amorphous Si0.73Al0.27O1.865 | r2SCAN meta-GGA (remark: a learned potential made the glass) | static dielectric constant 4.649
amorphous Al0.58Sc0.42O1.5 | r2SCAN meta-GGA (remark: a learned potential made the glass) | static dielectric constant 14.011
amorphous Al59Nb41 oxide | r2SCAN meta-GGA (remark: a learned potential made the glass) | static dielectric constant 13.553
amorphous Zn0.76In0.16Sn0.08O1.16 | r2SCAN meta-GGA (remark: a learned potential made the glass) | static dielectric constant 13.470
amorphous Ga0.3Zn0.29In0.21Al0.2O1.355 | r2SCAN meta-GGA (remark: a learned potential made the glass) | static dielectric constant 12.366
amorphous Ge38Sb11Se51 | r2SCAN meta-GGA (remark: a learned potential made the glass) | static dielectric constant 19.466
amorphous Ta0.52Lu0.29Al0.19O2.02 | r2SCAN meta-GGA (remark: a learned potential made the glass) | static dielectric constant 16.238
amorphous Zr0.58Hf0.3La0.12OxNy (N/(N+O) = 0.27) | r2SCAN meta-GGA (remark: a learned potential made the glass) | static dielectric constant 24.966
amorphous In0.92Mg0.08O1.46 | r2SCAN meta-GGA (remark: a learned potential made the glass) | static dielectric constant 15.624
amorphous Si–C–N–H (21 at.% Si, 23 at.% C, 29 at.% N and 27 at.% H, mass density 2.923 g cm⁻³) | r2SCAN meta-GGA (remark: a learned potential made the glass) | static dielectric constant 7.944
amorphous S58Se21Si21 | r2SCAN meta-GGA (remark: a learned potential made the glass) | static dielectric constant 5.056
amorphous Si0.51Ge0.25Sr0.24O1.76 | r2SCAN meta-GGA (remark: a learned potential made the glass) | static dielectric constant 6.576
amorphous La0.54Ti0.46O1.73 | r2SCAN meta-GGA (remark: a learned potential made the glass) | static dielectric constant 24.000
amorphous 71.8SiO2-23.1Y2O3-5.1Al2O3 (mol%) | r2SCAN meta-GGA (remark: a learned potential made the glass) | static dielectric constant 8.974
amorphous Sn68In15Ge12Si5 oxide | r2SCAN meta-GGA (remark: a learned potential made the glass) | static dielectric constant 14.076
amorphous La0.53Si0.26Al0.21O1.63 | r2SCAN meta-GGA (remark: a learned potential made the glass) | static dielectric constant 15.231